First-principles data

the Ti₅Si₃B(0001) surface (P6₃/mcm) was studied in DFT-r2SCAN, where its work function equals 3.41 eV.
Y₃TaN₄ (Cmmm) was studied in DFT-PBEsol, where its net moment equals 0.00 μB/atom.
Within r²SCAN+rVV10, Bi₄TeS₅ (Cm) is found to have a net moment of 0.00 μB/atom.
Ga5As3Te3 (Pmm2) was studied in the study of doping limits (r²SCAN+rVV10, against HSE06's band edges), where its n-type doping limit below the conduction-band bottom equals 0.15 eV, its p-type doping limit above the valence-band top equals -0.79 eV and its higher doping limit equals 0.15 eV.
The (10-10) surface of Nb2InC MAX phase (P63/mmc) was studied in RPBE, where its adsorption energy of O by RPBE equals -1.254 eV.
Within the study of a molecule's splitting in DFT (r²SCAN, on a path from the gas that only a learned potential relaxed), the orthorhombic YAlO₃(010) surface (remark: on (010)) is found to have a barrier to splitting gaseous H2 in r2SCAN of 0 eV.
In the lab, CaTa2O6 (phase not stated) shows a band gap of 4.0 eV. Within DFT-HSE06, CaTa₂O₆ (Pm-3) is found to have a computed least direct gap of 4.02 eV and a computed band gap with spin-orbit coupling of 3.90 eV.
the ThSnGe(131) surface (Cmcm) was studied in r²SCAN+rVV10, where its work function equals 3.84 eV.